[HISS] O vacancy near the interface of HfO2/SiO2 on Si(001) (model 2), 1.0 Å inside a-SiO2, from interface 3, the second interface of SiO2 with HfO2, at a 2-fold Si-coordinated site (remark: one site in one model; a metastable level in HSE06; not converged with the cell's size; the same calculation in HSE06 missed its lab check): +2/+1 trap level above the silicon valence band edge = 0.41 eV
[r²SCAN] near-interface H interstitial in SiO2/Si(001), d = 0.4 Å from interface 1 into a-SiO2, bonding: 1 O (q = +1), 1 Si (q = -1) (remark: one site in one model; the same calculation in HSE06 missed its lab check): +1/-1 trap level above the silicon valence band edge = 0.51 eV
[HSE] near-interface H interstitial in Si3N4/Si(111), 5.8 Å into Si, measured from interface 1, 2 Si bonds (q = +1), 1 Si bonds (q = -1) (remark: one site in one model; this method missed its lab check): +1/-1 trap level above the silicon valence band edge = 0.84 eV, EC − Et (+1/-1, Si) = 0.29 eV, (+1/-1) charge transition level above the VBM of amorphous Si3N4 = 2.29 eV, depth of the (+1/-1) defect level below the conduction band edge of amorphous Si3N4 = 2.16 eV
[HISS] Hf on Si's site near the interface of HfO2 on Si(001), 0.4 Å into the amorphous HfO2 from interface 2, the lower (001) face of Si against HfO2, at a site bonded to 2 O + 2 Si (remark: one site in one model; includes a wider rearrangement of the stack; not converged with the cell's size; the same calculation in HSE06 missed its lab check): +2/+1 trap level above the silicon valence band edge = 0.01 eV